Computed values

Compound  Space group  Case  Method  Result
Ca2MgBiAs  Cmc2_1, No. 36  -  DFT-r2SCAN  ΔHf -1.06 eV atom⁻¹
LaGaSiN  P4/nmm  -  DFT-r2SCAN  calculated band gap 0.00 eV
beta-PtO2  Pnnm  -1.5% uniaxial strain along [001]  SG4  cell volume per atom 10.6 Å³/atom
Hg2Zn3S4Se  Imm2, No. 44  -  Stillinger-Weber (force field)  lowest zone-centre optic mode frequency (negative when imaginary) 36.53 1/cm